Ga$_{3}$Ru [P4$_{2}$/mnm] was studied in r2SCAN shifted to the HSE06 gap, where its refractive index at 589 nm (across c) equals 4.84 and its refractive index at 589 nm (along c) equals 4.31.
Co$_{4}$MnTi$_{3}$ [R-3m] was studied in r²SCAN, where its states at the Fermi level equals 0.40 per eV per atom.
Within r²SCAN, DyAsS [Pnma] is found to have an interband ε2 (3 eV) of 7.1 and an interband ε2 (5 eV) of 9.9.
InIr$_{2}$Sr$_{2}$Si [P4mm] was studied in r²SCAN, where its states at the Fermi level per eV per atom of its element (Sr 4d) equals 0.58, its states at the Fermi level per eV per atom of its element (Ir 5d) equals 0.28, its states at the Fermi level per eV per atom of its element (In 5s) equals 0.022, its states at the Fermi level per eV per atom of its element (In 5p) equals 0.39 and its states at the Fermi level per eV per atom of its element (Si 3p) equals 0.28.
ZrTaFeRu [P4mm] was studied in r²SCAN, where its absorption of a small sphere in water (400 to 700 nm) equals 10 μm²/μm³ and its absorption of a small sphere in water (700 to 1350 nm) equals 4.6 μm²/μm³.
Within r²SCAN, Sn$_{2}$Ru$_{2}$CaB [P4/mmm] is found to have a nearest neighbours (Ru–B) of 2.12 Å, a nearest neighbours (Ru–Sn) of 2.68 Å and a nearest neighbours (Ca–B) of 3.07 Å.
Within r²SCAN, Ga$_{3}$IrHf$_{2}$ [Cm] is found to have an elastic constant (C46) of 2.0 GPa.
Within r²SCAN, PdMgLa [Pnma] is found to have a mean Bader charge (La) of 1.27 e, a mean Bader charge (Mg) of 1.29 e and a mean Bader charge (Pd) of -2.56 e.
Within r²SCAN, In$_{2}$MnTi$_{6}$ [P-62m] is found to have an elastic constant (C11) of 169 GPa, an elastic constant (C12) of 75.9 GPa, an elastic constant (C13) of 57.4 GPa, an elastic constant (C33) of 170 GPa and an elastic constant (C44) of 60.0 GPa.
Within r2SCAN+U, NiZnSrF$_{6}$ [P-31c] is found to have an electrons per atom (filled shells, Zn 3d) of 10, a band centre from the valence band top (filled shells, Zn 3d) of -2.96 eV, an electrons per atom (filled shells, Ni 3d) of 8.1, a band centre from the valence band top (filled shells, Ni 3d) of -1.35 eV, an electrons per atom (filled shells, F 2p) of 5.8 and a band centre from the valence band top (filled shells, F 2p) of -2.73 eV.
Within r²SCAN, Al$_{6}$Cu$_{5}$Ir [Immm] is found to have a resistivity times mean free path along worst axis of 19.0 ×10⁻¹⁶ Ω m².
Ni$_{6}$Er$_{3}$Si$_{2}$ [Im-3m] was studied in r²SCAN, where its colour CIELAB (L*) equals 85, its colour CIELAB (a*) equals -5, its colour CIELAB (b*) equals 13 and its colour CIELAB (C*) equals 14.
Within r²SCAN, TiAl$_{2}$BaO$_{6}$ [C2/c] is found to have a distance to the next valence band of 0.00 eV.
YAg3Sc2Te6 [C2/m] was studied in r2SCAN+rVV10, where its nearest neighbours (Ag–Te) equals 2.93 Å, its nearest neighbours (Sc–Te) equals 2.94 Å and its nearest neighbours (Y–Te) equals 3.07 Å.
Within r²SCAN, Y4MnOSe6 [P63mc] is found to have a distance to the next valence band of its spin of 0.00 eV.
KLiHgSe2 [C2/m] was studied in r2SCAN + SOC, where its valence spin splitting equals 0.00 meV, its valence spin splitting coefficient α equals 0.00 eV Å, its conduction spin splitting equals 0.00 meV and its conduction spin splitting coefficient α equals 0.00 eV Å.
Mn4ZnAlC2 [P-6m2] was studied in r²SCAN, where its unscreened plasma energy of free electrons equals 2.36 eV, its least unscreened plasma energy over polarisations equals 2.23 eV, its lowest plasmon equals 14.11 eV, its sunlight absorbed by an opaque piece equals 45 %, its daylight through a 10 nm film equals 23 % and its width of hyperbolic range equals 0.00 eV.
Within r2SCAN+rVV10, C18H26F12HgN2P2S2 [P-1] is found to have a mean Bader charge (N) of -1.05 e, a mean Bader charge (H) of 0.09 e, a mean Bader charge (Hg) of 0.61 e, a mean Bader charge (C) of 0.08 e, a mean Bader charge (P) of 4.00 e and a mean Bader charge (S) of -0.19 e.
Within r²SCAN, Fe$_{2}$Ag$_{2}$Sr$_{3}$O$_{5}$Se$_{2}$ [I4/mmm] is found to have a bulk over shear modulus of 2.04, a longitudinal sound speed of 5.01 km/s, a transverse sound speed of 2.72 km/s, a mean sound speed of 3.04 km/s, a Debye temperature of 358 K and a minimum lattice thermal conductivity of 0.91 W/(m K).
Within r2SCAN+U, SnFeMgO$_{4}$ [Imma] is found to have a nearest neighbours (Mg–O) of 2.00 Å, a nearest neighbours (Sn–O) of 2.04 Å and a nearest neighbours (Fe–O) of 2.13 Å.
Within r2SCAN+rVV10, PuBaLiTe$_{3}$ [Cmcm] is found to have a mean Bader charge (Li) of 0.87 e, a mean Bader charge (Ba) of 1.43 e, a mean Bader charge (Pu) of 1.59 e and a mean Bader charge (Te) of -1.30 e.
Within r2SCAN+rVV10, MnAc$_{2}$RaS$_{5}$ [I4/mcm] is found to have a mean Bader basin volume (Ra) of 30.6 Å³, a mean Bader basin volume (Mn) of 13.1 Å³, a mean Bader basin volume (Ac) of 23.4 Å³ and a mean Bader basin volume (S) of 29.3 Å³.
Within r2SCAN+rVV10, TbCe$_{2}$Rb$_{3}$S$_{6}$ [C2/m] is found to have a hole mass (along b) of 38 m_e and a hole mass (along a) of 38 m_e.
Within r2SCAN+U+rVV10, CuAgKCl$_{5}$ [C2/c] is found to have an energy of formation of -1.0 eV per atom.